Task: estimate the r2SCAN+rVV10 result for La2FeS4 [Fd-3m].
Answer: net magnetic moment 0.0 μB per atom

Q: What does r2SCAN+U give for tetragonal V4O5 [No. 76]?
A: The largest altermagnetic splitting is 0.19 eV, the mean altermagnetic splitting is 0.037 eV and the lead of the best altermagnetic order over the best other is 0.0 meV per magnetic atom.

Task: estimate the r2SCAN meta-GGA result for triclinic Fe8B15C [No. 1].
Answer: net magnetic moment 0.0 μB per atom

Q: What does r2SCAN meta-GGA give for tetragonal Zr2GeN4 [No. 137]?
A: The net magnetic moment is 0.0 μB per atom.

Task: estimate the r2SCAN meta-GGA result for trigonal EuTa2S6 [No. 147].
Answer: density 5.38 g/cm³, energy above competing phases 29 meV/atom and cohesive energy 5.36 eV/atom

Q: What does PBEsol+DMFT at 600 K with a fixed double counting, paramagnetic give for vaesite (NiS2) (double counting: fixed, kelvin: 600)?
A: The mass enhancement by DMFT is 1.90, the electronic heat capacity coefficient γ by DMFT, per formula unit is 8.8 mJ/(mol K²), the paramagnet's largest lasting local moment along one axis by DMFT is 0.50 μB and the largest instantaneous local moment along one axis by DMFT is 1.14 μB.

Q: What does r2SCAN meta-GGA give for orthorhombic Th2BeSi [No. 47]?
A: The bulk modulus is 84 GPa.

Q: What does r2SCAN+DMFT at 600 K with a fixed double counting give for tetragonal Cr3Mn2 [No. 139] (double counting: fixed, bands: r2scan, kelvin: 600)?
A: The magnetic ions' share of the states at the poorer edge of the gap by DMFT, taken as 0 if there is no gap or a wide band sets it is 0.00 %.

Q: What does DFT (PBEsol) give for cubic TiV [No. 221]?
A: The density is 5.48 g/cm³, the energy above competing phases is 115 meV/atom and the states at Fermi level is 1.63 per eV per atom.

Q: What does DFT-LDA give for rhombohedral Ti13Mn5Cu6O4 [No. 166] (compare: mixture)?
A: The volume in LDA is 11.70 Å³ per atom, the formation energy in LDA is -0.995 eV per atom and the largest moment on an atom in LDA is 0.00 μB.

Q: What does r2SCAN+rVV10 give for triclinic Sc3AsO6 [No. 2]?
A: The volume is 13 Å³ per atom.

Task: estimate the r2SCAN+DMFT at 600 K with a fixed double counting, paramagnetic result for rhombohedral Zr6MnRu3Al2O2 [No. 166] (double counting: fixed, bands: r2scan, kelvin: 600).
Answer: paramagnet's gap by DMFT 0.0 eV, lasting local moment by DMFT 1.33 μB and instantaneous local moment by DMFT 2.45 μB

Task: estimate the r2SCAN+U+rVV10 result for NiSb3O6 [Cmmm].
Answer: formation energy -1.2 eV per atom

Task: estimate the r2SCAN+U result for triclinic Mn5SiO12 [No. 2].
Answer: volume 9 Å³ per atom

Q: What does r2SCAN+U give for rhombohedral Mg11Ni2Mn7Ge10O40 [No. 166]?
A: The volume is 10 Å³ per atom.

Task: estimate the r2SCAN meta-GGA result for Nb12Sb4H [P-4m2].
Answer: volume 17 Å³ per atom

Task: estimate the r2SCAN+U result for orthorhombic MnAlB3O7 [No. 67].
Answer: computed least direct gap 4.71 eV

Q: What does r2SCAN meta-GGA give for the (10-1) monoclinic Sc6Mn3Ni6RuGa2 surface [No. 12]?
A: The surface energy is 1.9 J/m².

Task: estimate the r2SCAN+U result for monoclinic InTi2RuO5 [No. 11].
Answer: formation energy -2.5 eV per atom

Q: What does derived from G₀W₀@HSE06 give for monoclinic Sc2Ge2TeF13 [No. 14]?
A: The widening of HSE06's gap by G0W0 is 0.91 eV.

Q: What does r2SCAN meta-GGA give for orthorhombic ZrNiCu2 [No. 63]?
A: The net magnetic moment is 0.0 μB per atom.

Task: estimate the the learned potential PET-MAD, at its own relaxed structure and not DFT's result for monoclinic SrCu2Sn2 [No. 11].
Answer: volume in a learned potential, at its own relaxed structure 22.03 Å³ per atom, formation energy in a learned potential, at its own relaxed structures -0.363 eV per atom and energy above rivals in a learned potential, at its own relaxed structures 16 meV per atom

Q: What does r2SCAN meta-GGA give for tetragonal Co2PtSb [No. 119]?
A: The largest atomic moment is 1.73 μB, the magnetisation is 0.63 T, the size of the spin polarisation at Fermi level is 17 % and the lead of parallel spins over the best other order is 33.7 meV per magnetic atom.

Q: What does r2SCAN meta-GGA give for the (111) tetragonal BaAl2I8 surface [No. 118]?
A: The ionization potential is 6.0 eV.